| compound | space group | case | theory | remark | result |
|---|---|---|---|---|---|
| KLiAu₂S₂ | Amm2, no. 38 | (001) biaxial strain, ε = +1.6% | DFT-PBE | - | wavenumber of the lowest-lying optical phonon at the Brillouin zone centre (negative if imaginary) -190.4 1/cm |
| CoPdPAs | Pmm2 | - | SevenNet-l3i5 (machine-learned potential) | doubtful: it relaxed to a cell whose proportions differ from the given one's by over 8% | ΔEf -0.34 eV atom⁻¹ |
| WMo₂VS₈ | P3m1, no. 156 | (0001) biaxial strain, ε = +1.5% | PBE+D3(BJ) | - | magnetization M 0.06 μ_B/atom |
| Pb₅C₃Ge₂ | R3m, no. 160 | at a pressure of 1 GPa | DFT-PBE | - | a 3.746 Å; unit-cell edge length c 57.97 Å; mass density 8.606 g/cm3; average nearest-neighbor distance ⟨dNN⟩ 2.479 Å; minimum first-shell coordination distance d_min of Pb 2.302 Å; distance from Pb to its farthest first-shell neighbor 2.956 Å |
| TiNi₂Zn | Pmmm, no. 47 | - | DFT-PBE | without LO-TO splitting | highest optical phonon frequency at Γ 278 1/cm |
| WMoTe₄ | P6̄m2, no. 187 | - | rev-vdW-DF2 | - | elastic stiffness constant C33 46.72 GPa; elastic stiffness constant C44 20.81 GPa |
| AlB₂N₂P | Cm, no. 8 | uniaxial strain ε = -1% along [001] | PET-MAD-S 1.6+D3(BJ) (machine-learned potential) | - | atomic volume 13.0 Å³ per atom |
| Cr₃Ge | Pm3̄m, no. 221 | (111) biaxial strain, ε = -2.25% | PBEsol+SOC | doubtful: the average over energy may be far from the value at the Fermi level itself, and can even change the other way | D(E) averaged from about 0.2 eV below to about 0.2 eV above EF 1.373 states/eV per atom |